{"compound": "GeNa4SnZn2", "space_group": "Amm2", "method": "DFT (r2SCAN)", "solar-weighted absorptance of an optically thick sample [%]": 54, "visible light transmittance of a 10 nm film [%]": 16, "hyperbolic bandwidth [eV]": 0.00, "average imaginary part of the interband relative permittivity (800–2500 nm)": 5.4}
{"compound": "AuCuLa3", "space_group": "Cmcm", "method": "DFT (r2SCAN)", "La 5d partial density of states at the Fermi level per eV per La atom": 0.99, "La 4f partial density of states at the Fermi level per eV per La atom": 0.11, "Cu 3d partial density of states at the Fermi level per eV per Cu atom": 0.10, "Au 5d partial density of states at the Fermi level per eV per Au atom": 0.10}
{"compound": "PdPt6Zn5", "space_group": "Immm", "method": "DFT (r2SCAN)", "average imaginary part of the interband relative permittivity (800–2500 nm)": 33}
{"compound": "hexagonal Si2W", "method": "DFT (r2SCAN)", "compression modulus [GPa]": 238, "experiment": "Si2W (I4/mmm): bulk modulus 222 GPa"}
{"compound": "Al2CoZr", "space_group": "Pnma", "method": "DFT (r2SCAN)", "volume per atom [Å³/atom]": 16}
{"compound": "RbCr(SO4)2", "space_group": "P-3", "method": "r²SCAN+U", "compression modulus [GPa]": 31}
{"compound": "α-BLi3O3", "method": "DFT (r2SCAN)", "elastic stiffness constant C46 [GPa]": -7.3}
{"compound": "CuSSeZn", "space_group": "R3m", "method": "DFT (r2SCAN)", "formation energy from the elements [eV/atom]": -0.5}
{"compound": "ErLiO12P4", "space_group": "C2/c", "method": "r²SCAN shifted to the HSE06 gap", "nb(589 nm)": 1.61, "refractive index along a* (λ = 589 nm)": 1.61, "refractive index nc at 589 nm": 1.63}
{"compound": "AlCu4GaZr2", "space_group": "P-3m1", "method": "DFT (r2SCAN)", "modulus of elasticity in shear [GPa]": 70.7, "Young's modulus [GPa]": 182, "transverse contraction ratio": 0.28, "mass per unit volume [g/cm³]": 7.29, "incompressibility K [GPa]": 140, "Ranganathan–Ostoja-Starzewski anisotropy index": 0.04}
{"compound": "CrF4H4N", "space_group": "P4_2/mbc", "method": "r²SCAN+U+rVV10", "per-atom electron population of the occupied F(2p) states": 5.6, "barycentre of the filled part of the F 2p band referenced to the valence band edge Ev [eV]": -3.55}
{"compound": "B4KPt4", "space_group": "I4/m", "method": "DFT (r2SCAN)", "D(EF) with spin-orbit interaction [per eV per atom]": 0.29, "spin-orbit-corrected cohesive energy E_coh [eV/atom]": 5.37}
{"compound": "PPd6SiSr2", "space_group": "R-3m", "method": "DFT (r2SCAN)", "CIELAB lightness": 74, "CIELAB red-green coordinate a*": 0.00, "yellowness (b*)": -1, "C* value in CIELAB color space": 1}
{"compound": "CdCN3H6I3", "space_group": "Cc", "method": "r²SCAN+rVV10 shifted to the HSE06 gap", "n (λ = 589 nm, E nearly ⊥ bc)": 1.90, "589 nm refractive index for polarization 4° off the c-axis": 1.94, "nb(589 nm)": 1.99}
{"compound": "C16H12FNO3", "space_group": "P-1", "method": "hybrid DFT (HSE06)", "calculated minimum direct band gap [eV]": 3.51, "calculated band-gap energy (incl. SOC) [eV]": 3.42}
{"compound": "CsH5I2O6F4", "space_group": "P21/c", "method": "DFT (r2SCAN)", "average atomic basin volume of cesium from Bader analysis [Å3]": 35.7, "average atomic basin volume of hydrogen from Bader analysis [Å3]": 1.5, "average atomic basin volume of iodine from Bader analysis [Å3]": 15.4, "average atomic basin volume of oxygen from Bader analysis [Å3]": 17.6, "average atomic basin volume of fluorine from Bader analysis [Å3]": 16.7}
{"compound": "CsZn4As3", "space_group": "P4/mmm", "method": "r²SCAN shifted to the HSE06 gap", "calculated E_onset − Eg [eV]": 1.18, "E_onset (direct absorption, α = 10/μm) [eV]": 2.73, "α_direct at λ = 589 nm [per μm]": 3.3, "ideal PCE at 0.5 μm absorber thickness (direct transitions only) [%]": 8.4}
{"compound": "C30H36Br2N2O4", "space_group": "P-1", "method": "r²SCAN+rVV10 shifted to the HSE06 gap", "n(0)": 1.81, "ε∞": 3.27, "refractive index n (λ = 589 nm)": 1.93, "birefringence Δn at long wavelengths": 0.411, "birefringence at 589 nm": 0.560, "E_onset (direct absorption, α = 1/μm) [eV]": 2.59}
{"compound": "NaAg2GeF8", "space_group": "P2/m", "method": "r²SCAN+rVV10 shifted to the HSE06 gap", "nb(589 nm)": 0.56, "refractive index for 589 nm light polarised at an angle of 6° to the a-axis": 1.48, "refractive index at 589 nm nearly normal to the ab plane": 1.52}
{"compound": "Co2ScSn", "space_group": "Fm-3m", "method": "DFT (r2SCAN)", "D(EF) with spin-orbit interaction [per eV per atom]": 0.26}
{"compound": "F6KLiNp", "space_group": "P-31c", "method": "r²SCAN shifted to the HSE06 gap", "n(0)": 1.44, "ε∞": 2.07, "refractive index n (λ = 589 nm)": 1.45, "birefringence Δn at long wavelengths": 0.026, "birefringence at 589 nm": 0.027, "Abbe number Vd": 77}
{"compound": "Cu3PtSc4", "space_group": "R-3m", "method": "DFT (r2SCAN)", "small-sphere absorption in water over the 400–700 nm range [μm²/μm³]": 28, "small-sphere absorption in water over the 700–1350 nm range [μm²/μm³]": 7.2}
{"compound": "Ge4Ir2Th3", "space_group": "C2/m", "method": "DFT (r2SCAN)", "R at λ = 450 nm [%]": 47, "R at λ = 550 nm [%]": 46, "R at λ = 633 nm [%]": 47, "R at λ = 650 nm [%]": 48}
{"compound": "NbTeO5", "space_group": "P1", "method": "DFT (r2SCAN)", "per-atom electron population of the occupied O(2p) states": 4.9, "barycentre of the filled part of the O 2p band referenced to the valence band edge Ev [eV]": -2.87}